DFT results

At the DD-PBE0 on HSE06 geometries level, the aluminum–copper complex (Al$_{\mathrm{Hf}}$–Cu$_{\mathrm{i}}$) in monoclinic HfO$_{2}$ [P2$_{1}$/c] (charge +3, spin 1/2, about C1 symmetry, nucleus: O with 1 Cu at 1.80 Å, 1 Al at 2.18 Å and 2 Hf at 2.23 to 2.36 Å, 2.61 Å from the atom with the most spin) shows an isotropic hyperfine interaction with the oxygen-17 nucleus of -3.83 MHz, an A$_{dip}$(¹⁷O) (A∥ = A$_{iso}$ + 2A_dip) of -5.08 MHz, a ¹⁷O quadrupole coupling constant of -6.91 MHz and a N↑ − N↓ in the atom's Voronoi cell of 0.028 electrons.